Simulation summary

BFe (Cmcm); PBEsol+DMFT; largest lasting moment of a d shell in the paramagnet 0.800 μB; largest instantaneous moment of a d shell 1.837 μB
SnTi2 (P63/mmc), lutetium dopant on a titanium site (11-fold site), doped with 25% lutetium; PBEsol+DMFT; largest lasting moment of a d shell in the paramagnet 0.452 μB; largest instantaneous moment of a d shell 1.705 μB
ordered Hf0.5Ti0.5Mn2 (F-43m); PBEsol+DMFT; largest lasting moment of a d shell in the paramagnet 0.864 μB; largest instantaneous moment of a d shell 2.221 μB
Rh5W (P-62m); PBEsol+DMFT; largest lasting moment of a d shell in the paramagnet 0.108 μB; largest instantaneous moment of a d shell 1.292 μB